DFT results

GGA-PBEsol gives H2Cd2O2BrCl (P3m1) a theoretical minimum vertical band gap of 1.588 eV.
DFT-LDA gives a neutral Nb interstitial in Ta3NbO10 (Pm) (28-atom cell) (remark: doubtful: the moment doesn't fit the electron count, so bands are partly filled on this k-mesh) a net spin magnetic moment per cell of 0.815 μ_B and a maximum local spin moment of 0.082 μ_B.
GGA-PBE gives the beta-RuP4 (001) surface (d_slab = 11.7 Å) an ionisation energy of 4.97 eV.
PBE+D3(BJ) predicts that BiSb3SeTe5 (No. 8) has a unit-cell parameter a of 7.374 Å, a b-axis lattice constant of 4.257 Å and a c of 19.96 Å.
r2SCAN+rVV10 gives a neutral Se_Te center (site 6 of 7) in ordered WSe0.25Te1.75 (No. 156) (supercell size: 36 atoms, reference: pure elements) (remark: doubtful: it includes the strain energy of another functional's geometry) an E_form of -0.62 eV.
GGA-PBEsol predicts that the Ag2SnTe3 (100) surface (No. 44) (d_slab = 9.1 Å) (remark: doubtful) has a work function φ of 5.02 eV.
HSE predicts that the Al2NP (11-20) surface (No. 160) (d_slab = 3.4 Å) has an electron affinity (EA) of 2.90 eV.
r²SCAN gives a Li_Mg center in ordered Mg0.25Zn0.75O (No. 156) (1 out of 4) a unit-cell parameter a of 3.235 Å, a c of 10.37 Å, an average of the 4 shortest interatomic distances from the doping site of 1.982 Å and a volumetric strain based on volume per atom of -1.019 %.
GGA-PBEsol gives the beta-Sn-type InSb (100) surface (d_slab = 5.8 Å) a mean nearest-neighbour distance of 3.054 Å, a film thickness (nucleus to nucleus) of 3.608 Å and a minimum nearest-neighbour distance of 3.054 Å.
PET-OMAD-S (machine-learned potential) gives a neutral Al vacancy (site 1 of 4) in Al4HfZrC5 (R3m) (33-atom cell, from the pure elements) an E_form of 6.40 eV.
RPBE predicts that the monoclinic ZrO2 (010) surface (No. 14) (d_slab = 5.2 Å) (remark: doubtful: it includes the strain energy of another functional's geometry) has a γ_surf of 2.03 J m-2. In the lab, ZrO2 (monoclinic, P21/c) shows a mean surface energy of 2.9 J/m² (surface enthalpy, hydrated surface, averaged over facets, calorimetry on nanoparticles).
GGA-PBE gives the AlV (11-20) surface (No. 187) (d_slab = 4.1 Å) a work function φ of 4.05 eV.